First-principles data

compound & symmetry & system & theory & result & experimental value \\
\hline
HgNa3 & I4/mmm, no. 139 & Lu atom occupying a Na lattice site (next to 4 Hg and 4 Na), substituted fraction x = 1/24 & PBEsol & lattice constant a 5.362 Å; lattice constant c 7.578 Å; mean distance from the doped site to its 8 nearest neighbours 3.226 Å; change in volume per atom -0.793 % & - \\
ordered Ge0.875Si0.125 & P3m1, no. 156 & - & PBEsol & lattice constant a 3.990 Å; lattice constant c 13.08 Å & - \\
Se2TaTe2W & P3m1, no. 156 & N atom occupying a Se lattice site (next to 3 W), 25% N-doped, under +2% (0001) epitaxial strain & rev-vdW-DF2 & lattice constant a 3.557 Å; lattice constant c 12.61 Å; mean distance from the doped site to its 3 nearest neighbours 2.145 Å; change in volume per atom -6.099 % & - \\
CSi3 & P3m1, no. 156 & - & r2SCAN & lattice constant a 3.420 Å; lattice constant c 17.80 Å & - \\
CdClMgO5Zn4 & P1, no. 1 & distant dopant pair & PBEsol & lattice constant a 6.543 Å; lattice constant b 6.525 Å; lattice constant c 8.973 Å; shortest distance between the two Cl atoms 4.669 Å & - \\
ordered Ba0.5Ca0.5ZrO3 & Imm2, no. 44 & - & PBE & lattice constant a 5.906 Å; lattice constant b 8.220 Å; lattice constant c 5.850 Å; density 5.330 g/cm³; mean distance to the nearest neighbour 2.186 Å; shortest distance between two atoms 2.088 Å & - \\
AuCoLi2Mg4 & R-3m, no. 166 & - & PBEsol & lattice constant a 4.516 Å; lattice constant c 22.21 Å; density 4.660 g/cm³; mean distance to the nearest neighbour 2.700 Å; shortest distance between two atoms 2.660 Å & - \\
ordered Sc0.25In0.5Al0.25N & - & (010)-cut slab, ~8 Å thick, indexed on the ordered crystal's axes & PBEsol & lattice constant a 5.894 Å; lattice constant b 10.93 Å; mean distance to the nearest neighbour 1.968 Å; height between the outermost atoms 7.111 Å & - \\
Ti3MoN2 & Imm2 & - & PBE & lattice constant a 4.165 Å; lattice constant b 4.191 Å; lattice constant c 8.635 Å; density 5.896 g/cm³; mean distance to the nearest neighbour 2.028 Å; shortest distance between two atoms 1.989 Å & - \\
ordered MoS1.25Se0.75 & P3m1, no. 156 & - & rev-vdW-DF2 & lattice constant a 3.216 Å; lattice constant c 25.17 Å & - \\
WC-type NNb & - & Cl atom occupying a N lattice site, substituted fraction x = 1/18 & PBEsol & lattice constant a 2.956 Å; lattice constant c 2.878 Å; mean distance from the doped site to its 6 nearest neighbours 2.335 Å; change in volume per atom 2.345 % & - \\
cubic antiperovskite ClNa3O & - & Te atom occupying a Cl lattice site, substituted fraction x = 1/8 & r2SCAN & lattice constant a 4.498 Å; mean distance from the doped site to its 12 nearest neighbours 3.182 Å; change in volume per atom 2.163 % & - \\
O2Zr & P-3m1, no. 164 & N atom occupying an O lattice site, doped with 16.7% nitrogen & r²SCAN+D3(BJ) & lattice constant a 3.291 Å; lattice constant c 4.528 Å; mean distance from the doped site to its 3 nearest neighbours 2.193 Å; change in volume per atom 0.670 % & - \\
ordered Sn0.2Si0.3Ge0.5 & R3m, no. 160 & C atom occupying a Ge lattice site (site 4 of 5), doped with 5% carbon & PBE & lattice constant a 4.090 Å; lattice constant c 50.30 Å; mean distance from the doped site to its 4 nearest neighbours 2.158 Å; change in volume per atom -3.101 % & - \\
hexagonal Li3P & - & - & PBEsol & lattice constant a 4.229 Å; lattice constant c 7.556 Å; density 1.470 g/cm³; mean distance to the nearest neighbour 2.475 Å; shortest distance between two atoms 2.442 Å & a = 4.272, c = 7.594 Å, density 1.43 g/cm³ (hexagonal) \\
AsBiLuY & R3m, no. 160 & - & PBE & lattice constant a 4.222 Å; lattice constant c 21.14 Å; density 8.361 g/cm³; mean distance to the nearest neighbour 2.949 Å; shortest distance between two atoms 2.888 Å & - \\
O6PbSrTi2 & I4mm, no. 107 & - & PBE & lattice constant a 5.533 Å; lattice constant c 8.402 Å & - \\
MgO & - & Zn atom occupying a Mg lattice site, substituted fraction x = 1/27 & r2SCAN & lattice constant a 4.198 Å; mean distance from the doped site to its 6 nearest neighbours 2.127 Å; change in volume per atom 0.239 % & - \\
ordered Si0.5Ge0.5O2 & C222_1, no. 20 & - & PBEsol & lattice constant a 7.076 Å; lattice constant b 7.080 Å; lattice constant c 7.014 Å; density 3.114 g/cm³; mean distance to the nearest neighbour 1.649 Å; mean distance from Ge to its 4 nearest neighbours 1.742 Å & - \\
AlCuTi2 & Cmmm, no. 65 & - & PBEsol & lattice constant a 5.324 Å; lattice constant b 7.735 Å; lattice constant c 2.867 Å & - \\
ordered Hg0.5Zn0.5Se & R3m, no. 160 & - & r2SCAN & lattice constant a 4.175 Å; lattice constant c 20.69 Å & - \\
hcp Co & P63/mmc & - & PBE & lattice constant a 2.491 Å; lattice constant c 4.031 Å; density 9.032 g/cm³; mean distance to the nearest neighbour 2.476 Å; shortest distance between two atoms 2.476 Å & a = 2.506, c = 4.069 Å (hcp), density 8.85 g/cm³ (ε, hexagonal) \\
ordered In0.5Ga0.5Se & Pmn2_1, no. 31 & - & PBE+D3(BJ) & lattice constant a 3.885 Å; lattice constant b 16.29 Å; lattice constant c 6.763 Å; density 5.314 g/cm³; mean distance to the nearest neighbour 2.510 Å; mean spacing of the layers 8.146 Å & - \\
B1 BaO & - & La atom occupying a Ba lattice site, substituted fraction x = 1/16 & PBE & lattice constant a 5.540 Å; mean distance from the doped site to its 6 nearest neighbours 2.528 Å; change in volume per atom -1.706 % & - \\
C11b Al2Fe & - & Ag atom occupying a Fe lattice site, doped with 11.1% silver & PBEsol & lattice constant a 3.028 Å; lattice constant c 8.413 Å; mean distance from the doped site to its 8 nearest neighbours 2.573 Å; change in volume per atom 3.127 % & - \\
SSeSi & Pban, no. 50 & As atom occupying a Se lattice site, substituted fraction x = 1/16 & PBE+D3(BJ) & lattice constant a 5.534 Å; lattice constant b 9.739 Å; lattice constant c 11.36 Å; mean distance from the doped site to its 2 nearest neighbours 2.356 Å; change in volume per atom -0.557 % & - \\
C2NbSi & R3m, no. 160 & - & r2SCAN & lattice constant a 3.201 Å; lattice constant c 16.62 Å & - \\
HfN2W & P-6m2, no. 187 & - & PBE & lattice constant a 2.947 Å; lattice constant c 5.901 Å & - \\
In2PAs & Cm & - & PBE & lattice constant a 7.432 Å; lattice constant b 4.296 Å; lattice constant c 7.443 Å; density 4.971 g/cm³; mean distance to the nearest neighbour 2.607 Å; mean distance from In to its 4 nearest neighbours 2.631 Å & - \\
rock-salt NZr & Fm-3m, no. 225 & - & PBE & lattice constant a 4.594 Å; density 7.210 g/cm³; mean distance to the nearest neighbour 2.297 Å; shortest distance between two atoms 2.297 Å & a = 4.577 Å (fcc), density 7.3 g/cm³ (rocksalt, X-ray density) \\
InPt5Si & P4/mmm, no. 123 & Sb atom occupying a Si lattice site, substituted fraction x = 1/4 & LDA & lattice constant a 3.958 Å; lattice constant c 7.088 Å; mean distance from the doped site to its 8 nearest neighbours 2.572 Å; change in volume per atom 2.592 % & - \\
ordered Hf0.25Zr0.75N & Pmmm, no. 47 & - & r2SCAN & lattice constant a 3.227 Å; lattice constant b 4.569 Å; lattice constant c 6.472 Å & - \\